Computed values

Formula	System	Functional	Remark	pre-exponential factor at 300 °C [s⁻¹]
outward diffusion of P at the Pd(100) surface	1.6 P atoms/nm², from its most stable site up to 2.15 Å deep to that on the surface	rev-vdW-DF2	not checked against measurements; a host atom moved far off its site; metastable, as a structure with a displaced host atom lies lower; the highest saddle was missed, so the barrier is only a lower bound; a lower minimum on the inner side makes the barrier from there higher; the saddle leads to a state with a displaced host atom	6.4e+12